{"formula": "Sr₂Pd₃AgAs₄", "sg": "P4̄m2", "xc": "r²SCAN", "strontium 4d density of states at the Fermi energy per eV per strontium atom": 0.18, "palladium 4d density of states at the Fermi energy per eV per palladium atom": 0.26, "silver 4d density of states at the Fermi energy per eV per silver atom": 0.082, "arsenic 4s density of states at the Fermi energy per eV per arsenic atom": 0.031, "arsenic 4p density of states at the Fermi energy per eV per arsenic atom": 0.36}
{"formula": "Li₂PaSnCl₈", "sg": "P1̄", "xc": "r2SCAN+rVV10", "n(Pa 6d) per atom summed over filled states": 2.1, "n(Pa 5f) per atom summed over filled states": 1.8, "centre of gravity of the occupied Pa 5f states with respect to the top of the valence band [eV]": -1.55, "n(Sn 5s) per atom summed over filled states": 2.0, "centre of gravity of the occupied Sn 5s states with respect to the top of the valence band [eV]": -5.85, "n(Sn 5p) per atom summed over filled states": 1.2}
{"formula": "C₇H₁₁Cl₄N₂Sb", "sg": "C2/c", "xc": "r2SCAN+rVV10", "modulus of rigidity [GPa]": 4.3, "modulus of elasticity in tension [GPa]": 11.6, "Poisson's ratio": 0.37, "mass per unit volume [g/cm3]": 2.10, "bulk modulus under hydrostatic loading [GPa]": 14.1, "universal elastic anisotropy (AU)": 7.9}
{"formula": "CoGe", "sg": "P6/mmm", "xc": "r²SCAN", "imaginary dielectric function ε2 (interband only) at 3 eV": 9.8, "imaginary dielectric function ε2 (interband only) at 5 eV": 13}
{"formula": "BaLaCo₄P₄", "sg": "P4/mmm", "xc": "r²SCAN", "average Bader charge of Ba [e]": 1.30, "average Bader charge of La [e]": 1.54, "average Bader charge of Co [e]": 0.13, "average Bader charge of P [e]": -0.84}
{"formula": "CsSnICl₂", "sg": "P2₁/m", "xc": "r2SCAN+rVV10", "theoretical bandgap [eV]": 2.6}
{"formula": "La₂Pd₅Ga₃", "sg": "Ibam", "xc": "r²SCAN", "n(Ga 4s) per atom summed over filled states": 1.2, "occupied Ga 4s band center relative to the Fermi level [eV]": -6.67, "n(Ga 4p) per atom summed over filled states": 2.1, "occupied Ga 4p band center relative to the Fermi level [eV]": -2.85}
{"formula": "Na₂HTeSO₅F₃", "sg": "P2₁/c", "xc": "r²SCAN", "H–O nearest-neighbor distance [Å]": 0.99, "S–O nearest-neighbor distance [Å]": 1.47, "Te–O nearest-neighbor distance [Å]": 1.91, "Te–F nearest-neighbor distance [Å]": 1.95, "Na–O nearest-neighbor distance [Å]": 2.30, "Na–F nearest-neighbor distance [Å]": 2.32}
{"formula": "NaCoZr₂F₁₁", "sg": "C2/m", "xc": "HSE", "largest absolute integrated magnetization in any Co atomic sphere [Bohr magnetons]": 2.67}
{"formula": "HfNbN₂", "sg": "Pbcm", "xc": "r²SCAN", "ρλ product along the least favorable axis [×10⁻¹⁶ Ω m²]": 68.8}
{"formula": "Rb₂PuCl₅", "sg": "Pnma", "xc": "HSE", "theoretical bandgap [eV]": 3.5}
{"formula": "SrMn₂Cl₆", "sg": "P3̄1m", "xc": "r2SCAN+U+rVV10", "Néel temperature [K]": 9.3, "TMF [K]": 17, "paramagnetic Curie temperature θp [K]": 15, "magnon band width [meV]": 3.4, "highest magnon speed [km/s]": 0.17, "lowest spin-wave speed c_min [km/s]": 0.10}